{"formula": "full-Heusler Co2TiSi", "case": "(110)-oriented surface, 6.0 Å thick", "xc": "vdW-DF2", "density of states within about 0.2 eV of the Fermi level [states/eV per atom]": 0.798, "largest spin moment on one atom [μB]": 0.002}
{"formula": "tetragonal CuIr2O6", "sg": "P42/mnm, No. 136", "case": "(100)-oriented surface, 6.7 Å thick", "xc": "SOGGA", "work function [eV]": 6.34}
{"formula": "trigonal BiPdSe", "sg": "P3m1, No. 156", "case": "neutral vacant Se site (VSe), 27-atom cell, chemical potentials of the pure elements", "xc": "DFT (r2SCAN)", "formation energy [eV]": 1.44}
{"formula": "tetragonal MnFr2Cl4", "sg": "I4/mmm, No. 139", "case": "O-on-Cl substitution (OCl) (next to 2 Mn), 1 out of 16", "xc": "DFT-PBEsol", "substitution energy [eV]": 0.14}
{"formula": "orthorhombic Cu5Pd5Y2", "sg": "Pmmm, No. 47", "case": "Zr-on-Y substitution (ZrY) (18-fold site), 1 out of 4", "xc": "DFT-PBEsol", "substitution energy [eV]": 1.24}
{"formula": "rhombohedral Bi2S2Te", "sg": "R3m, No. 160", "case": "2D slab, 1L", "xc": "sX-LDA", "calculated band gap [eV]": 1.32}
{"formula": "monoclinic GaIn2ScN4", "sg": "Cm, No. 8", "xc": "hybrid DFT (HSE06)", "calculated widest gap near the Fermi level [eV]": 2.196, "calculated gap between filled and empty levels [eV]": 2.196}
{"formula": "Ag2AlF5", "sg": "Immm", "xc": "DFT-PBEsol", "remark": "doubtful", "hole mass (harmonic mean over directions) [m_e]": 4.281}